rev-vdW-DF2 gives the reaction Ni(PF3)4(g) + 1/2 [AlCl3]2(g) + 3/2 H2(g) → NiAl(s) + 4 PF3(g) + 3 HCl(g) (remark: this method missed its lab check, putting depositions too far uphill) a reaction free energy with each gas at 1 bar (300 °C) of 0.31 eV and a reaction free energy with each gas at 1 bar (400 °C) of -0.31 eV.